HSE06 hybrid DFT predicts that a V_O–H complex near the a-Al2O3/β-Ga2O3(-201) interface (1.4 angstroms inside the Al2O3 (amorphous) from interface 1) (remark: one site in one model; the passivant doesn't stay bonded at the defect; its depth differs with its charge) has a total spin magnetization in charge state +3 of 0.00 μ_B, a shortest bond distance from the H atom, to a neighbouring O, charge state +3 of 0.969 Å and a net atomic charge on the H atom from IAO population analysis, charge state +3 of 0.40 e.
r²SCAN+rVV10 predicts that a 4-atom nickel cluster supported on monolayer PtSe2 in the 1T phase (lowest total energy among the structures sampled, no cluster-surface reaction) (remark: this method missed its lab check; rests on an intact structure that is metastable against reacting with the surface) has a cluster binding energy per atom vs. separated adatoms on the surface (positive = bound) of 0.32 eV, a ΔE for detaching one adatom to infinite separation on the surface of 0.69 eV, a formation energy per atom with respect to bulk metal of 1.82 eV, a cohesive energy per atom of the adsorbed cluster, including its bonding to the surface, vs. free atoms (positive = bound) of 3.03 eV and a ΔE of fission into supported clusters of size 2 and 2 of 1.20 eV.
LAK on r²SCAN geometries predicts that heavily Tl-doped Si3Ge (P-4m2) with 2.08% substitution on the Si sublattice (7.5×10²⁰ cm⁻³) (ordered alloy, periodic neutral dopants, site beside 2 Si and 2 Ge, undoped r2SCAN lattice, site symmetry mm2, no SOC) (remark: the same calculation in HSE06 missed its lab check; another form is close in energy, and other methods may prefer it) has a c-axis optical effective mass of the pure host with the Fermi level rigidly shifted to give the same hole density of 0.359 m_e and an optical (conductivity) effective mass of holes normal to the c axis (undoped host, RBA, same carrier density) of 0.358 m_e.
r²SCAN ΔSCF on r²SCAN+rVV10 geometries predicts that an O atom (bonded to C and Hf) of intact adsorbed Hf(OtBu)4 on clean Mo(110) surface (coverage = 0.65/nm2) (remark: its lab check passed, but had no case like this) has a BE(O 1s) relative to the Fermi edge with single-line experimental calibration of 531.10 eV.
r²SCAN+rVV10 gives initially bare Rh(111), after adsorbing 4.0 I per nm² (0.75 nm² cell) (remark: r2SCAN+rVV10's magnetism here may be an artefact) a broken back-bond count per simulation cell of 0.
CCSD(T)//ωB97X-D3(BJ) gives the gas-phase ion-pair formation e⁻ + MoCl(NCMe)2 → MoCl(NCMe)⁻ (rearranged) + MeCN⁺ + e⁻ (NCMe: acetonitrile) (remark: not checked against measurements; some of this molecule's thresholds have a large triples correction) a 0 K thermochemical threshold energy of 12.50 eV.
r²SCAN + transition-state theory gives interstitial hydrogen in amorphous indium gallium zinc oxide (In:Ga:Zn = 3:2:1) (number of atoms: 174, sample index: 1) (remark: a learned potential made the glass; the activation energy is too high, to judge by measurements) an Ea from an Arrhenius fit of the defect diffusivity over 100–400 °C, charge state +1 of 1.01 eV and a common logarithm of the pre-exponential diffusion constant D₀ in cm² s⁻¹, charge state +1, 100 to 400 °C of -1.8.
r2SCAN meta-GGA gives the hydrogen-carbon pair (H_i–C_N) in AlN (charge +4, C1 symmetry, local vibrational mode: the highest of 4, mainly a stretch of C-H) (remark: the structure may be metastable in r2SCAN) a vibrational frequency in the harmonic approximation of 3180 1/cm, a harmonic LVM frequency ω after D-for-H substitution at the defect of 2333 1/cm and a harmonic frequency with ¹³C substituted for ¹²C at the defect C atom of 3171 1/cm.